With r²SCAN molecular dynamics, we obtain for one impact of a neutral 75 eV Ar atom on clean m-HfO2(-111) (incident along the normal, aimed at a point 0.1 Å from the highest Hf atom, on a line that passes 1.69 Å from O at the top and 0.10 Å from Hf 0.9 Å below the top, slab at 0 K, depths below the host's highest atom, negative above it) (remark: the pseudopotentials make the closest collision's repulsion too high; one trajectory, not a mean) a slab KE at t = 0.7 fs of 0.00 eV, a slab KE at t = 4.1 fs of 0.00 eV, a slab KE at t = 7.5 fs of 0.00 eV, a slab KE at t = 10.9 fs of 0.01 eV, a slab KE at t = 14.4 fs of 0.19 eV and a slab KE at t = 19.3 fs of 10.82 eV. Calculations on one impact of a neutral 35 eV Ar atom on Si(100)-(2×1), with one Cl on each dimer atom (incident along the normal, aimed at a point 0.1 Å from the highest atom, which is Cl, on a line that passes 0.10 Å from Cl 1.9 Å above the top and 0.67 Å from Si at the top, slab at 0 K, depths below the host's highest atom, negative above it) with r²SCAN molecular dynamics (remark: one trajectory, not a mean) yield a slab KE at t = 66 fs of 19.73 eV, a slab KE at t = 105.4 fs of 10.19 eV, a slab KE at t = 147.4 fs of 6.86 eV, a slab KE at t = 189.4 fs of 10.10 eV, a slab KE at t = 228.4 fs of 10.10 eV and a slab KE at t = 270.4 fs of 8.13 eV. With r²SCAN molecular dynamics, we obtain for one impact of a neutral 4 eV Xe atom on bare Pt(111) (incident at 45° from the normal, on a line that passes 1.08 Å from Pt at the top and 1.87 Å from Pt at the top, slab at 0 K, depths below the host's highest atom, negative above it) (remark: one trajectory, not a mean) a slab KE at t = 161.1 fs of 0.49 eV, a slab KE at t = 173.1 fs of 0.63 eV, a slab KE at t = 245.1 fs of 0.48 eV, a slab KE at t = 281.1 fs of 0.39 eV, a slab KE at t = 317.1 fs of 0.56 eV and a slab KE at t = 389.1 fs of 0.85 eV. Calculations on one impact of a neutral 30 eV Ar atom on (0001) face of graphite (perpendicular impact on a slab at 0 K, lateral offsets of 0.70 and 0.72 Å from two uppermost C atoms, depth positive below the highest host atom and negative above) with r²SCAN molecular dynamics (remark: one trajectory, not a mean) yield a slab KE at t = 1.1 fs of 0.00 eV, a slab KE at t = 6.5 fs of 0.00 eV, a slab KE at t = 12 fs of 0.09 eV, a slab KE at t = 18.1 fs of 2.03 eV, a slab KE at t = 21.2 fs of 4.99 eV and a slab KE at t = 38.4 fs of 10.77 eV. Calculations on one impact of a neutral 35 eV Ar atom on bare W(110) (incident along the normal, on a line that passes 0.87 Å from W at the top and 0.84 Å from W 2.1 Å below the top, slab at 0 K, depths below the host's highest atom, negative above it) with r²SCAN molecular dynamics (remark: one trajectory, not a mean) yield a slab KE at t = 128.1 fs of 4.12 eV and a slab KE at t = 338.1 fs of 3.55 eV. Calculations on one impact of a neutral 50 eV Ar atom on initially bare Cu(111), after adding 9.1 Cl per nm² (incident along the normal, aimed at a point 0.1 Å from the middle of the widest gap between the top atoms, on a line that passes 0.09 Å from Cu 0.5 Å below the top and 1.39 Å from Cu 2.5 Å below the top, slab at 0 K, depths below the host's highest atom, negative above it) with r²SCAN molecular dynamics (remark: the pseudopotentials make the closest collision's repulsion too high; one trajectory, not a mean) yield a slab KE at t = 0.8 fs of 0.00 eV, a slab KE at t = 5 fs of 0.00 eV, a slab KE at t = 9.2 fs of 0.00 eV, a slab KE at t = 13.4 fs of 0.00 eV, a slab KE at t = 17.8 fs of 0.60 eV and a slab KE at t = 20.9 fs of 12.93 eV. Calculations on one impact of a neutral 15 eV Ar atom on single-layer MoS2 (incident along the normal, aimed at a point 0.1 Å from the highest Mo atom, on a line that passes 1.77 Å from S at the top and 1.80 Å from S at the top, slab at 0 K, depths below the host's highest atom, negative above it) with r²SCAN molecular dynamics (remark: one trajectory, not a mean) yield a slab KE at t = 75.4 fs of 3.35 eV, a slab KE at t = 93.7 fs of 2.99 eV, a slab KE at t = 109.1 fs of 6.18 eV, a slab KE at t = 123.8 fs of 7.19 eV, a slab KE at t = 166.7 fs of 5.04 eV and a slab KE at t = 377.2 fs of 4.00 eV.